{"formula": "Na2CeAs2", "sg": "P-3m1", "xc": "r²SCAN+rVV10 shifted to the HSE06 gap", "refractive index perpendicular to the c axis at 589 nm": 4.12, "refractive index at 589 nm for light polarized along c": 3.43}
{"formula": "haidingerite (CaHAsO4·H2O)", "xc": "DFT-HSE06", "calculated minimum direct energy gap [eV]": 6.28, "calculated energy gap including spin-orbit interaction [eV]": 6.28}
{"formula": "SrLa5F17", "sg": "Cm", "xc": "DFT-r2SCAN", "ρ [g/cm3]": 5.58}
{"formula": "Rb4La3PuSe8", "sg": "R-3m", "xc": "DFT-HSE06", "calculated energy gap [eV]": 2.48}
{"formula": "CsErHgS3", "sg": "Cmcm", "xc": "r²SCAN+rVV10", "remark": "4f levels left out", "distance to the convex hull [meV atom⁻¹]": 16, "ρ [g/cm3]": 5.98, "ΔE_f with SOC [eV atom⁻¹]": -1.528}
{"formula": "Sc4C2F", "sg": "R-3m", "xc": "DFT-r2SCAN", "magnetic moment [Bohr magnetons per atom]": 0.00}
{"formula": "OsBr6Cl2", "sg": "P21/c", "xc": "r²SCAN+rVV10 shifted to the HSE06 gap", "refractive index n along [010] at λ = 589 nm": 2.22, "n(589 nm) at 21° from the a axis": 2.37, "refractive index at 589 nm at 38° to the c axis": 3.42}
{"formula": "Y6CSe3S2", "sg": "C2/m", "xc": "DFT-r2SCAN", "unscreened Drude ħω_p [eV]": 3.80, "smallest principal Drude plasma energy ħω_p [eV]": 3.14, "energy of the lowest plasmon mode [eV]": 2.15, "photon-energy span of the clear window above the plasmon [eV]": 0.00, "−Re(ε)/Im(ε) at a wavelength of 633 nm": 0.37, "solar absorptance α_s (opaque) [%]": 53}
{"formula": "Y6Ge2BiTe3", "sg": "C2/m", "xc": "r²SCAN+rVV10", "intensity reflection coefficient at 450 nm [%]": 35, "intensity reflection coefficient at 550 nm [%]": 35, "intensity reflection coefficient at 633 nm [%]": 38, "intensity reflection coefficient at 650 nm [%]": 39}
{"formula": "Ba2MnO4", "sg": "Pnma", "xc": "r²SCAN+U", "magnetic moment [Bohr magnetons per atom]": 0.00}
{"formula": "NaSnSbTe3", "sg": "P3m1", "xc": "r²SCAN+rVV10", "electron mass m* in the basal (ab) plane [m_0]": 0.15, "electron m* (∥ c) [m_0]": 0.64}
{"formula": "TaNbRuPt", "sg": "Pmmm", "xc": "DFT-r2SCAN", "Pt 5d PDOS per atom integrated over occupied states": 8.7, "DOS-weighted average of E − E_F over occupied Pt 5d states [eV]": -4.24}
{"formula": "C32H36N8O2Tl2", "sg": "P-1", "xc": "r²SCAN+rVV10", "O–H nearest-neighbor distance [Å]": 0.99, "C–H nearest-neighbor distance [Å]": 1.08, "d_NN(N–N) [Å]": 1.31, "C–N nearest-neighbor distance [Å]": 1.34, "d_NN(C–C) [Å]": 1.39, "Tl–C nearest-neighbor distance [Å]": 2.13}
{"formula": "YRhZnGe2", "sg": "I-4m2", "xc": "DFT-r2SCAN", "imaginary part of the dielectric constant due to interband transitions at 3 eV": 13, "imaginary part of the dielectric constant due to interband transitions at 5 eV": 10}
{"formula": "SrNi2F6", "sg": "P-31m", "xc": "r²SCAN+U", "shear modulus μ [GPa]": 28.8, "E [GPa]": 77.1, "Poisson's coefficient ν": 0.34, "ρ [g/cm3]": 4.24, "bulk modulus of elasticity [GPa]": 77.9, "universal anisotropy": 1.1}
{"formula": "Ba2AgZn3Ge4", "sg": "P-4m2", "xc": "DFT-r2SCAN", "imaginary part of the dielectric constant due to interband transitions at 3 eV": 15, "imaginary part of the dielectric constant due to interband transitions at 5 eV": 7.2}
{"formula": "W3RuIr2", "sg": "P4/mmm", "xc": "DFT-r2SCAN", "bulk modulus B [GPa]": 349}
{"formula": "Nb2V3Mo6", "sg": "C2/m", "xc": "DFT-r2SCAN", "bulk modulus B [GPa]": 232}
{"formula": "RbSn2VF8", "sg": "P-1", "case": "tin-119 Mössbauer spectra", "xc": "r²SCAN+rVV10", "Sn isomer shift δ (vs. CaSnO3 or SnO2) [mm/s]": 3.55, "QS(Sn) [mm/s]": 1.50, "tin electric field gradient (V_zz) [×10²¹ V/m²]": -18.0, "EFG asymmetry parameter η at the Sn site": 0.22}
{"formula": "KSn2VBr8", "sg": "P-1", "xc": "r²SCAN+U+rVV10", "electron effective mass at 4° from the b axis [m_0]": 26}
{"formula": "Ag7Zn2InSb2", "sg": "Cmmm", "xc": "DFT-r2SCAN", "ρλ figure of merit along the worst transport axis [×10⁻¹⁶ Ω m²]": 21.0}
{"formula": "TaNi6Al", "sg": "P4/mmm", "xc": "DFT-r2SCAN", "mean Bader charge on tantalum atoms [e]": 1.37, "mean Bader charge on nickel atoms [e]": -0.56, "mean Bader charge on aluminum atoms [e]": 1.97}
{"formula": "Bi2NiTiO6", "sg": "P21/c", "xc": "r²SCAN+U", "electron DOS mass m_de [m_0]": 1.0, "effective conduction band density of states (300 K) [cm⁻³]": 2.6e+19, "E(next same-spin CB) − E(lowest CB) [eV]": 0.06, "effective mass of holes [m_0]": 2.0, "valence band DOS mass [m_0]": 3.3, "VB effective density of states at 300 K [cm⁻³]": 1.5e+20}
{"formula": "Ca4LuO(BO3)3", "sg": "Cm", "xc": "DFT-r2SCAN", "hole mass along the b-axis [m_0]": 4.2, "hole mass along an axis tilted 14° from [101] [m_0]": 4.4, "hole eff. mass (28° from c) [m_0]": 34}
{"formula": "ScNiSi3", "sg": "Cmmm", "xc": "DFT-r2SCAN", "ω_p [eV]": 4.13, "root-mean-square Fermi velocity [×10⁵ m/s]": 6.27, "ρ_0 × λ [×10⁻¹⁶ Ω m²]": 19.4, "smallest principal plasma frequency [eV]": 2.61, "maximum plasma frequency [eV]": 4.75, "product of resistivity and electron mean free path along the most favourable axis [×10⁻¹⁶ Ω m²]": 15.1}
{"formula": "MnFe2Pt", "sg": "I4/mmm", "xc": "DFT-r2SCAN", "shear modulus μ [GPa]": 83.3, "E [GPa]": 213, "Poisson's coefficient ν": 0.28, "ρ [g/cm3]": 11.3, "bulk modulus of elasticity [GPa]": 160, "universal anisotropy": 1.2}
{"formula": "Ta6MoIr", "sg": "I4/mmm", "xc": "DFT-r2SCAN", "imaginary part of the dielectric constant due to interband transitions at 0.5 eV": 43, "imaginary part of the dielectric constant due to interband transitions at 0.75 eV": 35, "imaginary part of the dielectric constant due to interband transitions at 1 eV": 34, "imaginary part of the dielectric constant due to interband transitions at 1.25 eV": 36, "imaginary part of the dielectric constant due to interband transitions at 1.5 eV": 31, "imaginary part of the dielectric constant due to interband transitions at 2 eV": 22}
{"formula": "Ag10In6Ga", "sg": "P-31m", "xc": "DFT-r2SCAN", "Ag–In nearest-neighbor distance [Å]": 2.82, "d_NN(Ag–Ag) [Å]": 2.92, "In–Ga nearest-neighbor distance [Å]": 3.01}
{"formula": "Ta5NbSn2", "sg": "P-4m2", "xc": "DFT-r2SCAN", "mean Bader charge on tantalum atoms [e]": 0.28, "mean Bader charge on niobium atoms [e]": 0.40, "mean Bader charge on tin atoms [e]": -0.90}
{"formula": "Sr4Ca4Mn7TiO24", "sg": "Cm", "xc": "r²SCAN+U", "mean atoms-in-molecules (AIM) basin volume for Sr [Å³]": 14.3, "mean atoms-in-molecules (AIM) basin volume for Ca [Å³]": 11.3, "mean atoms-in-molecules (AIM) basin volume for Mn [Å³]": 6.5, "mean atoms-in-molecules (AIM) basin volume for Ti [Å³]": 6.5, "mean atoms-in-molecules (AIM) basin volume for O [Å³]": 11.5}
{"formula": "CsFe(SO4)2", "sg": "P-3m1", "xc": "r²SCAN+U", "electron DOS mass m_de [m_0]": 7.9, "effective conduction band density of states (300 K) [cm⁻³]": 5.6e+20, "E(next same-spin CB) − E(lowest CB) [eV]": 0.10, "effective mass of holes [m_0]": 6.5, "valence band DOS mass [m_0]": 12, "VB effective density of states at 300 K [cm⁻³]": 1e+21}
{"formula": "Sn3W(PO4)6", "sg": "R3", "xc": "DFT-r2SCAN", "mean Bader charge on tin atoms [e]": 2.81, "mean Bader charge on tungsten atoms [e]": 3.28, "mean Bader charge on phosphorus atoms [e]": 3.92, "mean Bader charge on oxygen atoms [e]": -1.47}